Simulation summary

IrInSi3P4 (P1), (11-1) surface / r²SCAN (remark: may be polar) / surface energy 1.2 J/m2
Li5Al3Se6I2 (I-43m) / r2SCAN+rVV10 / formation energy -1.3 eV/atom
Rb2SnTe4 (P-1) / HSE / calculated band gap 1.5 eV
YNb4C5 (C2/m) / r²SCAN / net magnetic moment 0.0 μB/atom
Al₆O (No. 156) / r2SCAN+rVV10 / volume 14 Å³/atom
K₉Ni₅Sn₅O₁₉ (No. 1) / r2SCAN+U / volume 13 Å³/atom
Hf₅TlPbB₈ (No. 156) / r²SCAN / density 11.98 g/cm³ / cohesive energy 6.58 eV/atom / states at Fermi level 0.193 per eV per atom
CaYO₂ (No. 123) / r²SCAN / volume 14 Å³/atom